First-principles data

one-shot HSE06 on r²SCAN+rVV10 orbitals and geometries gives an unsupported 6-cation-layer HfO2 (-111) slab cleaved from the monoclinic P21/c phase (bare, defects per 44 Å²: 2 La on Hf and 1 V_O, dopant position: cation layer 2 (surface = 1)) (remark: the same calculation in r2SCAN+rVV10 missed its lab check) a segregation energy E_seg relative to the centre of the film (negative if favourable) of -0.250 eV per La.

LDA on r²SCAN+rVV10 geometries gives a free-standing (100) film of 6 cation layers cut from polar orthorhombic (Pca21) Hf0.5Zr0.5O2 (polar axis c, Hf and Zr in alternate planes, 1×2 cell, bare, doped with 2 La for Hf and 1 O vacancy per 51 Å² cell, dopants in the second cation layer at the face with the lower vacuum level before doping) (remark: the same calculation in r2SCAN+rVV10 missed its lab check; the doped film is only metastable with the dopants in the middle) a segregation energy E_seg relative to the centre of the film (negative if favourable) of -0.234 eV per La.